{"compound": "orthorhombic TaNb2Mo2", "space_group": "Cmcm, No. 63", "method": "DFT-r2SCAN", "electrons per atom (filled shells, Ta 5d)": 3.9, "band centre from the Fermi level (filled shells, Ta 5d) [eV]": -1.96, "electrons per atom (filled shells, Nb 4d)": 4.2, "band centre from the Fermi level (filled shells, Nb 4d) [eV]": -1.93, "electrons per atom (filled shells, Mo 4d)": 5.3, "band centre from the Fermi level (filled shells, Mo 4d) [eV]": -1.93}
{"compound": "tetragonal Ag4CuF6", "space_group": "P4/mnc, No. 128", "method": "DFT-r2SCAN", "electron effective mass [m_e]": 0.55}
{"compound": "tetragonal Mg8Au", "space_group": "I4/mmm, No. 139", "method": "DFT-r2SCAN", "remark": "metallic, and in good metals electrons carry most of the heat", "bulk over shear modulus": 3.19, "longitudinal sound speed [km/s]": 4.41, "transverse sound speed [km/s]": 2.07, "mean sound speed [km/s]": 2.33, "Debye temperature [K]": 252, "minimum lattice thermal conductivity [W/(m K)]": 0.63}
{"compound": "Y2Fe2Sn2C", "space_group": "C2/m", "method": "DFT-r2SCAN", "sizes of spin moments (with spin-orbit coupling, Fe) [μB]": 2.44}
{"compound": "tetragonal ScAsS", "space_group": "P4/nmm, No. 129", "method": "DFT-r2SCAN", "states at the Fermi level per eV per atom of its element (Sc 3d)": 0.034, "states at the Fermi level per eV per atom of its element (As 4s)": 0.037, "states at the Fermi level per eV per atom of its element (As 4p)": 0.14, "states at the Fermi level per eV per atom of its element (S 3p)": 0.011}
{"compound": "monoclinic Na2LiCuF6", "space_group": "P21/c, No. 14", "method": "DFT-HSE06", "computed band gap [eV]": 4.18}
{"compound": "hexagonal Ca5Al5Sn", "space_group": "P-6m2, No. 187", "method": "DFT-r2SCAN", "shear modulus [GPa]": 27.6, "Young's modulus [GPa]": 68.8, "Poisson ratio": 0.25, "density [g/cm³]": 2.71, "hydrostatic bulk modulus [GPa]": 45.5, "universal anisotropy index": 0.16}
{"compound": "tetragonal KHgF4", "space_group": "I4/mcm, No. 140", "method": "DFT-r2SCAN", "computed least direct gap [eV]": 1.08, "computed band gap with spin-orbit coupling [eV]": 0.99}